Computed values

crystal; space group; functional; density of states within about 0.2 eV of the Fermi energy [states/eV per atom]; largest atomic spin magnetic moment [μB]; highest atom-resolved orbital moment m_L in absolute value [μB]
ZrMnPt2; P4/mmm; PBEsol+SOC; 0.584; 2.934; 0.035